Simulation summary

With HSE06 hybrid DFT, we obtain for the (0001) surface of Mg3Ag2Ga4Al2 (space group P-3m1) (12.2 Å film) (remark: doubtful: it includes the strain energy of another functional's geometry) a surface energy per unit area of 0.71 J/m².
Calculations on the (11-20) face of CdPb2STe2 (space group P-3m1) (8.7 Å thick) with DFT-LDA (remark: doubtful: it includes the strain energy of another functional's geometry) yield a surface energy per unit area of 0.39 J/m².
Calculations on the (11-20) surface of MgLa2NbO6 (space group R-3) (8.6 Å film) with r²SCAN+rVV10 (remark: doubtful: it includes the strain energy of another functional's geometry) yield a surface energy per unit area of 1.26 J/m².
Calculations on the (001) face of V2NiS4 (space group C2/m) (10.4 Å thick) with HSE06 hybrid DFT (remark: doubtful: it includes the strain energy of another functional's geometry) yield a surface energy per unit area of 1.91 J/m².
With r2SCAN meta-GGA, we obtain for the (11-20) face of IrTiGe (space group P-6m2) (6.4 Å thick) a surface energy per unit area of 2.01 J/m².
Calculations on the (100) surface of MnFe2Ga (space group Immm) (8.8 Å film) with DFT (PBEsol) yield a surface energy per unit area of 2.26 J/m².
Calculations on the (010) face of AlBN2 (space group Pc) (11.3 Å thick) with r²SCAN+rVV10 (remark: doubtful: it includes the strain energy of another functional's geometry) yield a surface energy per unit area of 2.66 J/m².
With r2SCAN meta-GGA, we obtain for the (010) face of Bi4Sc2Ba3 (space group C2/m) (7.4 Å thick) a surface energy per unit area of 0.70 J/m².
With r²SCAN+D3(BJ), we obtain for the (001) face of V3B3C (space group Cmcm) (5.9 Å thick) a surface energy per unit area of 4.16 J/m².
With r²SCAN+D4, we obtain for the (110) face of Al4GaN5 (space group I4/m) (9.1 Å thick) a surface energy per unit area of 2.51 J/m².
With optB88-vdW, we obtain for the (11-20) face of MoWGe2 (space group P-6m2) (11.1 Å thick) (remark: doubtful: it includes the strain energy of another functional's geometry) a surface energy per unit area of 1.99 J/m².
With r2SCAN meta-GGA, we obtain for the (100) surface of Sc2Zn (space group Pnma) (9.2 Å film) a surface energy per unit area of 1.57 J/m².
Calculations on the (110) face of Co5Si (space group P4/mmm) (9.1 Å thick) with DFT (PBEsol) yield a surface energy per unit area of 2.48 J/m².
With HSE06 hybrid DFT, we obtain for the (110) face of Ag8P (space group I4/mmm) (12.1 Å thick) (remark: doubtful: it includes the strain energy of another functional's geometry) a surface energy per unit area of 0.90 J/m².
Calculations on the (110) face of ScRbCs2F6 (space group Fm-3m) (6.6 Å thick) with HSE06 hybrid DFT yield a surface energy per unit area of 0.24 J/m².
With r2SCAN meta-GGA, we obtain for the (010) face of Ga2IrLa5 (space group Pbam) (12.1 Å thick) a surface energy per unit area of 0.83 J/m².